First-principles data

orthorhombic PbNb8O14 (Pbam, no. 55) by HSE06 => computed energy gap 0.85 eV
Zr4In5 (I4/mmm) by r2SCAN => computed energy gap 0.00 eV